{"formula": "Ir5PtAl6", "sg": "Cmmm", "xc": "DFT-r2SCAN", "absorptive part of the interband relative permittivity at 3 eV": 10, "absorptive part of the interband relative permittivity at 5 eV": 6.9}